When Tl2HgF4 [Cmmm] is calculated with r²SCAN, the field gradient Vzz (Tl) is -9.84 ×10²¹ V/m² and the field gradient's asymmetry (Tl) is 0.38.

We ran HSE on CrO(PO4) [P4/n] and found that its calculated band gap is 3.4 eV.

We ran r2SCAN+rVV10 on Ac2TeSe2 [P-3m1] and found that its mean electron mass is 0.46 electron masses.

We ran r2SCAN+SOC on Ba2BS6 [P21/c] and found that its valence spin splitting is 0.00 meV, its valence spin splitting coefficient α is 0.00 eV Å, its conduction spin splitting is 0.00 meV and its conduction spin splitting coefficient α is 0.00 eV Å.

We ran HSE on Tl2CdU2Se6 [C2/m] and found that its calculated least direct gap is 2.08 eV.

When RaSbO2Br [Cmcm] is calculated with r²SCAN, the mean electron mass is 0.80 electron masses.

When Tl2UPuO6 [Fm-3m] is calculated with r²SCAN, the effective density of valence states at 300 K is 2e+20 per cm³, the distance to the next valence band of its spin is 0.20 eV and the distance to the valence top of the other spin is 0.68 eV.

When Mn3NiIr4 [Pmmm] is calculated with r²SCAN, the volume is 13 Å³ per atom.

When Mg2ZnMoO6 [R3] is calculated with r²SCAN, the mean electron mass is 2.60 electron masses.

We ran r2SCAN+rVV10 on CsTlZrCl6 [P-31c] and found that its field gradient Vzz (Zr) is 0.176 ×10²¹ V/m², its field gradient's asymmetry (Zr) is 0.00, its quadrupole coupling size (Zr) is 0.749 MHz, its highest NQR line (Zr) is 0.225 MHz, its field gradient Vzz (Cl) is 5.33 ×10²¹ V/m² and its field gradient's asymmetry (Cl) is 0.34.

We ran r²SCAN on Pd2Ag5 [C2/m] and found that its colour CIELAB (L*) is 80, its colour CIELAB (a*) is 0.00, its colour CIELAB (b*) is 6 and its colour CIELAB (C*) is 6.

We ran r2SCAN+SOC on Na2CdPdF6 [P21/c] and found that its valence spin splitting is 0.00 meV, its valence spin splitting coefficient α is 0.00 eV Å, its conduction spin splitting is 0.00 meV and its conduction spin splitting coefficient α is 0.00 eV Å.

We ran r²SCAN on PdPt7Si2 [I4/mmm] and found that its shear modulus is 71.7 GPa, its Young's modulus is 195 GPa, its Poisson ratio is 0.36, its density is 16.5 g/cm³, its hydrostatic bulk modulus is 232 GPa and its universal anisotropy index is 0.61.

We ran r²SCAN on LaFeN3 [C2/m] and found that its nearest neighbours (N–N) is 1.19 Å, its nearest neighbours (Fe–N) is 1.71 Å and its nearest neighbours (La–N) is 2.51 Å.

We ran r2SCAN+U+rVV10 on Cs2NiBr5 [I4mm] and found that its electron density of states mass is 2.8 m_e, its effective density of conduction states at 300 K is 1.1e+20 per cm³, its distance to the next conduction band of its spin is 4.70 eV, its distance to the conduction bottom of the other spin is 1.53 eV, its hole mass is 1.8 m_e and its hole density of states mass is 3.7 m_e.

We ran r²SCAN on YRuRhGe2 [I-4m2] and found that its mean Bader charge (Y) is 1.79 e, its mean Bader charge (Ru) is -0.64 e, its mean Bader charge (Rh) is -0.78 e and its mean Bader charge (Ge) is -0.19 e.

We ran r²SCAN on Nb5CrRu4 [P4/mmm] and found that its interband ε2 (3 eV) is 27 and its interband ε2 (5 eV) is 17.

When CeTcH4 [Ama2] is calculated with r²SCAN, the distance to the next valence band of its spin is 0.50 eV.

When BaLaAu [I4mm] is calculated with r²SCAN, the mean Bader basin volume (Ba) is 34.8 Å³, the mean Bader basin volume (La) is 37.9 Å³ and the mean Bader basin volume (Au) is 38.5 Å³.

We ran r2SCAN+rVV10 on Y6GeBi2Te3 [C2/m] and found that its volume is 29 Å³ per atom.

We ran r²SCAN on Sc4RhPd2 [R-3m] and found that its interband ε2 (0.5 eV) is 53, its interband ε2 (0.75 eV) is 52, its interband ε2 (1 eV) is 42, its interband ε2 (1.25 eV) is 26, its interband ε2 (1.5 eV) is 17 and its interband ε2 (2 eV) is 13.

When La2Ge5 [Cmmm] is calculated with r²SCAN, the colour CIELAB (L*) is 78, the colour CIELAB (a*) is 1, the colour CIELAB (b*) is 1 and the colour CIELAB (C*) is 1.

When ScCoNi2Ga4 [R-3m] is calculated with r²SCAN, the width of hyperbolic range is 0.00 eV and the mean interband ε2 from 800 to 2500 nm is 35.

When DyMo2SbO9 [C2/c] is calculated with r²SCAN, the mean electron mass is 2.70 electron masses.

When SrRhPuO6 [P-31c] is calculated with r2SCAN+U, the calculated band gap is 0.8 eV.

When Ir-193 Mossbauer data on Ag3IrCl6F2 [C2/m] is calculated with r²SCAN, the isomer shift against Ir metal (Ir) is -1.22 mm/s.

We ran r²SCAN on HfZr2Au6 [C2/m] and found that its calculated band gap with spin-orbit coupling is 0.00 eV.

We ran r²SCAN on Nd3Si2S8Br [C2/c] and found that its electron density of states mass is 2.7 m_e, its effective density of conduction states at 300 K is 1.1e+20 per cm³, its distance to the next conduction band is 0.00 eV, its hole mass is 2.2 m_e, its hole density of states mass is 3.8 m_e and its effective density of valence states at 300 K is 1.8e+20 per cm³.

When CsIF2 [P63/mmc] is calculated with r²SCAN, the energy above hull is 0.0 meV/atom, the cohesive energy is 2.93 eV/atom, the density is 3.75 g/cm³ and the formation energy with spin-orbit coupling is -2.011 eV/atom.

We ran r²SCAN on MnPtZn4 [P21/m] and found that its resistivity times mean free path along worst axis is 39.1 ×10⁻¹⁶ Ω m².

We ran r2SCAN+U on Mg3NiO4 [Pm-3m] and found that its bulk modulus is 175 GPa.

We ran r²SCAN on CuCdAlS3 [Cm] and found that its band centre from the valence band top (filled shells, S 3p) is -4.11 eV.